{"compound": "C_i near SiO₂/4H-SiC on the polar (0001) and (0001̄) faces (model 3)", "system": "distance 0.6 Å into a-SiO₂ from interface 2 with C-face 4H-SiC (0001̄), bonding: 1 C + 1 O (q = +2), 1 C + 1 H + 1 O + 1 Si (q = -2)", "method": "HSE06 hybrid DFT", "remark": "one site in one model; one charge is only metastable; includes a wider rearrangement of the stack; a charge may be bound only by the small cell; this method missed its lab check", "vertical -1 → 0 trap level referenced to the VBM of 4H-SiC [eV]": 3.11, "E_relax after vertical transition (-1 → 0) [eV]": 0.61, "ΔQ between the relaxed geometries of charge states 0 and -1 [amu^½ Å]": 1.6}
{"compound": "Si-site vacancy in the interface region of Al₂O₃ on a 4H-SiC(0001) substrate", "system": "4H-SiC(0001) Si face against Al₂O₃, interface 1, 5.9 Å into the 4H-SiC, 4 C nearest neighbours", "method": "HSE06 hybrid DFT", "remark": "one site in one model; one charge is only metastable; this method missed its lab check", "vertical -3 → -4 trap level referenced to the VBM of 4H-SiC [eV]": 3.56, "E_relax after vertical transition (-3 → -4) [eV]": 0.39, "vertical -4 → -3 trap level referenced to the VBM of 4H-SiC [eV]": 2.77, "E_relax after vertical transition (-4 → -3) [eV]": 0.39, "ΔQ between the relaxed geometries of charge states -3 and -4 [amu^½ Å]": 0.9}